Simulation summary

formula	space group	method	result
Ca2Pt2In3	C2/m, no. 12	r²SCAN	average Bader volume per Ca atom 14.4 Å³; average Bader volume per Pt atom 29.2 Å³; average Bader volume per In atom 24.0 Å³
C4H2KN3O	P2_1/c, no. 14	r2SCAN+rVV10	average Bader volume per K atom 19.7 Å³; average Bader volume per C atom 8.8 Å³; average Bader volume per O atom 16.6 Å³; average Bader volume per N atom 20.5 Å³; average Bader volume per H atom 3.3 Å³
KNaTiO3	C2/c	r²SCAN	average Bader volume per K atom 19.3 Å³; average Bader volume per Na atom 8.1 Å³; average Bader volume per Ti atom 7.6 Å³; average Bader volume per O atom 16.8 Å³
Bi2AlS4I	C2/m	r2SCAN+rVV10	average Bader volume per Bi atom 22.7 Å³; average Bader volume per Al atom 5.0 Å³; average Bader volume per S atom 27.7 Å³; average Bader volume per I atom 43.0 Å³